Within r²SCANh, SrNiSb<sub>2</sub>O<sub>6</sub> in R3, No. 146 is found to have a theoretical band-gap energy of 3.5 eV.